Simulation summary

PtTe2 in P63mc by MACE-MPA-0 (machine-learned potential) (remark: doubtful: it includes the strain energy of another functional's geometry) -> energy relative to the octahedral (1T) structure 18.41 meV/atom